Calculated properties

## InGaPAs (space group Cm), neutral vacant phosphorus site (next to 4 Ga), supercell of 36 atoms
GGA-PBE results
mean outward shift of the defect site's first shell of neighbours: -0.079 Å
largest shift of a host atom: 0.587 Å

## perovskite KMgF3 (space group Pm-3m), neutral K vacancy, 35-atom cell
GGA-PBEsol results
mean outward shift of the defect site's first shell of neighbours: 0.070 Å
largest shift of a host atom: 0.077 Å

## MnPd4Zn (space group P21/m), neutral Pd vacancy (next to 1 Mn, 8 Pd and 4 Zn), 24-atom cell
GGA-PBE results
remark: not the ground state
mean outward shift of the defect site's first shell of neighbours: -0.043 Å
largest shift of a host atom: 0.185 Å

## 4H-Ge, neutral germanium vacancy (site 1 of 2), supercell of 32 atoms
GGA-PBEsol results
mean outward shift of the defect site's first shell of neighbours: -0.316 Å
largest shift of a host atom: 0.489 Å

## ordered Mg0.875Zn0.125O (space group Cmmm), neutral zinc-on-magnesium antisite defect (site 4 of 4), supercell of 64 atoms
r²SCAN results
mean outward shift of the defect site's first shell of neighbours: 0.024 Å
largest shift of a host atom: 0.026 Å

## HfSnS2Se2 (space group P3m1), neutral vacant sulfur site (next to 3 Hf), supercell of 24 atoms
PBE+D3(BJ) results
mean outward shift of the defect site's first shell of neighbours: 0.068 Å
largest shift of a host atom: 0.073 Å

## LaScSi2O7 (space group C2), neutral Si vacancy, 33-atom cell
r²SCAN results
mean outward shift of the defect site's first shell of neighbours: -0.156 Å
largest shift of a host atom: 1.321 Å

## A15 Nb3Sn (space group Pm-3n), neutral vacant niobium site, supercell of 32 atoms
GGA-PBEsol results
mean outward shift of the defect site's first shell of neighbours: 0.016 Å
largest shift of a host atom: 0.060 Å